{"formula": "Na7CdPb", "sg": "F222", "xc": "r2SCAN, from the optical spectrum", "plasma energy of the free electrons [eV]": 3.82}
{"formula": "BiSbTe", "sg": "P4/nmm", "xc": "r2SCAN+rVV10, from the optical spectrum", "plasma energy of the free electrons [eV]": 3.17}
{"formula": "alpha-AuSe", "xc": "r2SCAN+rVV10, from the optical spectrum", "plasma energy of the free electrons [eV]": 1.81}
{"formula": "TcReTi", "sg": "Cmcm", "case": "wavelength: 633, thickness: 10", "xc": "PBEsol, from the optical spectrum", "plasma energy of the free electrons [eV]": 5.65}
{"formula": "K2Cu2PTe", "sg": "Pmmn", "xc": "r2SCAN+rVV10, from the optical spectrum", "plasma energy of the free electrons [eV]": 3.36}
{"formula": "CsTh2S6", "sg": "Immm", "xc": "r2SCAN+rVV10, from the optical spectrum", "plasma energy of the free electrons [eV]": 3.76}
{"formula": "ThCaSe2", "sg": "R-3m", "xc": "r2SCAN, from the optical spectrum", "plasma energy of the free electrons [eV]": 3.52}
{"formula": "Cu4ThLi", "sg": "F-43m", "case": "wavelength: 633, thickness: 10", "xc": "PBE, from the optical spectrum", "plasma energy of the free electrons [eV]": 3.75}
{"formula": "CdMg5As", "sg": "P4/mmm", "xc": "r2SCAN+rVV10, from the optical spectrum", "plasma energy of the free electrons [eV]": 5.51}
{"formula": "Li12Cu5Cl9", "sg": "Amm2", "case": "wavelength: 729, thickness: 10", "xc": "r2SCAN, from the optical spectrum", "plasma energy of the free electrons [eV]": 2.57}
{"formula": "Lu3C4I2", "sg": "C2/m", "xc": "r2SCAN+rVV10, from the optical spectrum", "plasma energy of the free electrons [eV]": 2.99}
{"formula": "Tl2Ba", "sg": "P63/mmc", "xc": "r2SCAN+rVV10, from the optical spectrum", "plasma energy of the free electrons [eV]": 1.83}
{"formula": "ZrSiTe", "sg": "P4/nmm", "xc": "r2SCAN+rVV10, from the optical spectrum", "plasma energy of the free electrons [eV]": 3.40}
{"formula": "Co2BaP2", "sg": "I4/mmm", "xc": "r2SCAN+rVV10, from the optical spectrum", "plasma energy of the free electrons [eV]": 4.31}
{"formula": "PdLi2Ge", "sg": "F-43m", "xc": "r2SCAN, from the optical spectrum", "plasma energy of the free electrons [eV]": 7.45}
{"formula": "Al2OsRu", "sg": "Fm-3m", "case": "wavelength: 633, thickness: 10", "xc": "PBEsol, from the optical spectrum", "plasma energy of the free electrons [eV]": 8.16}